BEEF-vdW gives SnPd₂Y (Fm3̄m) an average DOS within approximately ±0.2 eV of the Fermi level of 0.529 states/eV per atom and an average vF of 5.069 10⁵ m/s. DFT-PBEsol predicts that Zn₂PdNiAs₂ (P4̄m2) (+1.5% [100] uniaxial strain) has an average DOS within approximately ±0.2 eV of the Fermi level of 0.337 states/eV per atom, a strain energy per atom of 0.333 meV atom⁻¹ and a stress along the uniaxial loading direction (positive for tension) of 0.775 GPa. DFT-r2SCAN gives InBNAs (R3m) (sheared by +3% between the [11̄00] and [0001] axes) an average DOS within approximately ±0.2 eV of the Fermi level of 0.028 states/eV per atom, a strain energy per atom of 1.958 meV atom⁻¹ and a shear stress component of 1.388 GPa. LDA+SOC gives HfZrCS (P63mc) an average DOS within approximately ±0.2 eV of the Fermi level of 0.200 states/eV per atom.